Computed values

- 4H-ZnS (space group P63mc), +1.2% uniaxial strain along [11-20]: Stillinger-Weber (force field) energy relative to the unstrained structure 0.513 meV per atom, axial stress under uniaxial loading (tensile positive) 0.711 GPa
- CaSrRa2Br8 (space group C2/m): HSE06 E_form -2.35 eV/atom